Within rev-vdW-DF2//r²SCAN+rVV10, the etch step (*O)3Si(OH) + HF(g) + NH3(g) → (*O)3SiF + H2O(g) + NH3(g) (HF replacing OH, with NH3 as the proton's relay) on α-quartz SiO2 (10-10) slab, vicinal silanol coverage 7.6 nm⁻² (1.31 nm² slab model) (remark: r2SCAN+rVV10 missed its lab check on barriers; a higher saddle may lie on the way; a proton is already shared or passed in the adsorbed state; the saddle covers only a later part of the step) is found to have an E_act (adsorbed reactants → TS) of 1.26 eV and an effective activation energy Ea,eff (largest rise from any state to any subsequent state, desorption included) of 1.84 eV.